Calculated properties

Calculations on orthorhombic PtAgZn2 (Pmmm, no. 47) with DFT-r2SCAN yield a nearest-neighbour Pt–Zn distance of 2.66 Å and a nearest-neighbour Ag–Zn distance of 2.76 Å. With DFT-r2SCAN, we obtain for rhombohedral Y2CoRu3 (R-3m, no. 166) a nearest-neighbour Co–Ru distance of 2.62 Å and a nearest-neighbour Y–Ru distance of 3.08 Å.